DFT results

harmonic transition-state theory on RPBE//rev-vdW-DF2 predicts that Rh(CH2CHCH2)3* dissociation into Rh(CH2CHCH2)2* and CH2CHCH2* on I-precovered Rh(111) (3.8 I/nm²) (lateral cell area: 1.57 nm²) (remark: only an estimate, as no saddle converged; the reactant is unbound in this method, so this means little) has a log10 of the forward rate constant in s⁻¹ at 200 °C of 9.5, a log10 of the forward rate constant in s⁻¹ at 300 °C of 10.1 and a log10 of the forward rate constant in s⁻¹ at 400 °C of 10.5.

harmonic transition-state theory on rev-vdW-DF2 predicts that the reaction CH3CH2OH* → CH3CHOH* + H* on Ru(0001) precovered with 1.9 chd per nm² (1.59 nm² cell, chd: 1,3-cyclohexadiene) (remark: this method missed its lab check on clean surfaces' barriers) has a log10 of the forward rate constant in s⁻¹ at 200 °C of 6.1, a log10 of the forward rate constant in s⁻¹ at 300 °C of 7.2, a log10 of the forward rate constant in s⁻¹ at 400 °C of 8.0 and a common logarithm of the rate constant of the back reaction in s⁻¹ per site, at 300 °C and unit coverages of 5.3.